1. NbS₇SeW₃ (P3m1, No. 156): GFN1-xTB (tight binding) near-Fermi-level density of states (DOS, window half-width ≈ 0.4 eV) 0.319 states/eV per atom
2. CGe₅Si₈ (R3m, No. 160): vdW-DF near-Fermi-level density of states (DOS, window half-width ≈ 0.4 eV) 0.054 states/eV per atom
3. Cu4Ag2Al9 (C2/m): AM05 near-Fermi-level density of states (DOS, window half-width ≈ 0.4 eV) 0.320 states/eV per atom
4. Pt₁₆BiSb (platinum bismuth antimonide) (C2/m, No. 12): GGA-PBEsol near-Fermi-level density of states (DOS, window half-width ≈ 0.4 eV) 0.993 states/eV per atom, isotropic shear modulus μ (Hill approximation) 51.52 GPa, isotropic Young's modulus in the Voigt–Reuss–Hill (VRH) scheme 144.4 GPa, Poisson's ratio (Hill) 0.402, vL (polycrystal) 3.940 km/s, transverse wave speed cT in a polycrystalline solid 1.597 km/s
5. AsPSe₈Ti₂ (C2/m, No. 12), -3.6% equibiaxial strain in (001), other strain components zero: rev-vdW-DF2 near-Fermi-level density of states (DOS, window half-width ≈ 0.4 eV) 0.373 states/eV per atom, strain energy 19.70 meV/atom, avg. in-plane stress (+ = tension) -4.370 GPa
6. Zr-Fe-Mg compound Zr₆FeMg₅ (Immm, No. 71): GGA-PBEsol near-Fermi-level density of states (DOS, window half-width ≈ 0.4 eV) 0.885 states/eV per atom, isotropic shear modulus μ (Hill approximation) 26.60 GPa, isotropic Young's modulus in the Voigt–Reuss–Hill (VRH) scheme 70.38 GPa, Poisson's ratio (Hill) 0.323, vL (polycrystal) 4.560 km/s, transverse wave speed cT in a polycrystalline solid 2.333 km/s
7. MoSb₂ (molybdenum antimonide) (Pnnm, No. 58), with the lattice vectors of CrSb₂: GGA-PBEsol near-Fermi-level density of states (DOS, window half-width ≈ 0.4 eV) 0.780 states/eV per atom
8. Fe₁₃Ge₃ (iron germanide) (Pm-3m, No. 221), +1.5% [110] uniaxial strain, lateral dimensions fixed: HSEsol near-Fermi-level density of states (DOS, window half-width ≈ 0.4 eV) 0.344 states/eV per atom, near-EF spin polarization -32.40 %, largest atomic spin magnetic moment 3.089 μ_B
9. Hf-Pd compound HfPd (Pmma, No. 51), with the lattice vectors of TiPd: HSE06 near-Fermi-level density of states (DOS, window half-width ≈ 0.4 eV) 0.524 states/eV per atom
10. Zr-Tl compound ZrTl₂ (I4₁/amd, No. 141): GGA-PBEsol near-Fermi-level density of states (DOS, window half-width ≈ 0.4 eV) 0.445 states/eV per atom
11. Mo₂TiPtSe₈ (molybdenum titanium platinum selenide) (P2/m, No. 10), at 2 GPa: vdW-DF-cx near-Fermi-level density of states (DOS, window half-width ≈ 0.4 eV) 0.649 states/eV per atom
12. Mn-Pd-Ag-Au compound Mn₂Pd₃Ag₄Au₂ (C2/m, No. 12), NM calculation: LDA near-Fermi-level density of states (DOS, window half-width ≈ 0.4 eV) 1.536 states/eV per atom
13. GeLaMn₂Si (I4mm, No. 107), ferromagnetic configuration: WC near-Fermi-level density of states (DOS, window half-width ≈ 0.4 eV) 0.697 states/eV per atom, near-EF spin polarization -21.91 %, largest atomic spin magnetic moment 1.846 μ_B
14. AgZnTe2 (Amm2): GGA-PBEsol near-Fermi-level density of states (DOS, window half-width ≈ 0.4 eV) 0.536 states/eV per atom, total energy with respect to the I-42d-ordered phase -6.119 meV/atom
15. As₂Ga₃P (C2/m, No. 12), C2/m ordered phase, 50% dissimilar pairs: LDA near-Fermi-level density of states (DOS, window half-width ≈ 0.4 eV) 0.458 states/eV per atom
16. GeSi4C (P3m1): r²SCAN near-Fermi-level density of states (DOS, window half-width ≈ 0.4 eV) 0.213 states/eV per atom